Calculated properties

the Σ = 5 (310) symmetric tilt boundary about [001] in fcc copper decorated with substitutional ruthenium (1 Ru atom per 0.20 nm² of GB, loaded normal to the GB at 0 K, lateral dimensions fixed, 40-site bicrystal, minimum width 3.6 Å, GB spacing 12 Å, strain relative to the clean bicrystal length, tension positive) was studied in RPBE, where its normal stress σn (ε = 0%) equals 1.2 GPa, its normal stress σn (ε = 3%) equals 5.3 GPa, its normal stress σn (ε = 6%) equals 8.6 GPa, its normal stress σn (ε = 9%) equals 11.3 GPa, its normal stress σn (ε = 12%) equals 13.2 GPa and its normal stress σn (ε = 13.5%) equals 14.1 GPa.

Within DFT (PBEsol), Zr substituting for Ni at the Σ5 (310)[001] symmetric tilt grain boundary in CsCl-type NiAl (1 Zr atom per 0.52 nm² of GB, loaded normal to the GB at 0 K, lateral dimensions fixed, 112-site bicrystal, minimum width 5.7 Å, GB spacing 13 Å, strain relative to the clean bicrystal length, tension positive) is found to have a normal stress σn (ε = 15.75%) of 18.6 GPa, a normal stress σn (ε = 16.5%) of 14.3 GPa, a normal stress σn (ε = 21%) of 13.4 GPa and a normal stress σn (ε = 24%) of 14.1 GPa.